| Compound | System | Functional | Remark | Result |
|---|---|---|---|---|
| α-cristobalite SiO$_2$(101) with a single-silanol density of 4.9 nm⁻² | band of the torsion of OH bonded to Si (mixed with the Si-O stretch of OH bonded to Hf and Si; one mode per cell) at the reacting site before the step Hf-O-H* + SiH3(NiPr2) → Hf-O-SiH3* + HNiPr2 (earlier: HfCl4 binds at O-H and loses Cl as HCl, then H2O replaces the grafted group's Cl with OH, releasing HCl (three times)), computational cell 1.6 nm² in area | rev-vdW-DF2 | not checked against measurements | infrared intensity (per cell, field normal to the surface) 16 km/mol |
| reduced-density amorphous InGaZnO$_4$ (ρ = 5.24 g cm⁻³) | O atom (bonded to 2 In, 1 Ga and 1 Zn; 3.99 Å from the defect) at an O vacancy holding one H (charge +1; as H on metal; the missing O was bonded to 2 Ga and 2 Zn; nearest metals Ga at 1.8 Å, Ga at 1.9 Å, Zn at 2.6 Å, Zn at 3.3 Å and Zn at 3.6 Å) | HSE06 on r2SCAN geometries | such values missed their lab check; a learned potential made the glass | quadrupole coupling C_Q of ¹⁷O 3.21 MHz |